Computed values

With r2SCAN+rVV10, we obtain for SrMg<sub>2</sub>Bi<sub>2</sub> (No. 164) an energy above the convex hull of 0.0 meV per atom, a cohesion energy of 2.89 eV per atom, a mass density of 5.82 g/cm3 and a formation energy per atom including spin-orbit coupling of -0.726 eV per atom.

With r2SCAN+rVV10, we obtain for AgInTeS (No. 9) an average Bader volume of Ag of 23.8 Å3, an average Bader volume of In of 21.6 Å3, an average Bader volume of Te of 40.1 Å3 and an average Bader volume of S of 28.2 Å3.